Simulation summary

Crystal, Symmetry, Case, Method, Remark, Calculated E_gap [eV]
BaSrCaPbSe4, P-1, P-1 order, r2SCAN, -, 2.47
Au₄Ag₂Cd₃, No. 12, "(010) biaxial strain, ε = -0.8%", HSE06, -, 0.00
In₆AlP₇, No. 160, -, HSE06, -, 1.63
Li₂MgGe, No. 216, -, r2SCAN, doubtful, 0.32
TaWSSe₃, No. 164, -, MN12-SX, -, 0.00
Hf2TaB6, P6/mmm, -, r2SCAN-L, -, 0.00
TaNb₃B₄, No. 221, -, HSE06, -, 0.00
BSiPN₄, No. 146, -, HSE03, -, 5.39
Cd₂HgMg₂S₄Se, No. 5, "C2 ordering, 61% unlike pairs", HSE06, -, 0.54
Mn3Al, P63/mmc, on the lattice of Mn3Ga, HSE06, -, 0.00
V2NbGa2, P4/mbm, -2.4% uniaxial strain along [110], HSE06, -, 0.00
C₃H₉ClSn, No. 11, -, DD-r2SCANH, -, 8.09
Nb3VO10, Pm, -, HSE06, -, 3.16
Pb3Zn2S2Te3, Cm, -, GW (G₀W₀@r2SCAN), -, 1.06
CrRhPtPd, No. 99, "(100) biaxial strain, ε = +3%", HSE06, -, 0.00
VNb₉, No. 123, -, PBEsol, -, 0.00
MnCoPtAl, F-43m, -0.5% biaxial strain in the (110) plane, TPSS, -, 0.00
SrMnSn, No. 129, at 2 GPa, HSEsol, -, 0.17
Sb2Au2Sn, P3m1, -, PBEsol+D3(BJ), -, 0.00
low-temperature monoclinic BaBiO₃, No. 14, sheared by +2.4% between the [010] and [100] axes, PBEsol, doubtful: the gap is so narrow that the bands may be crossed or inverted, 0.02
VCu₇, No. 225, -, HISS, -, 0.00
GaAlPAs, Pmm2, -3% biaxial strain in the (001) plane, HSE06, -, 1.59
C₄H₁₀O, No. 1, -, DD-PBE0, -, 10.09
Ca5Al4Sn, P4/mmm, -, HSE06, -, 0.00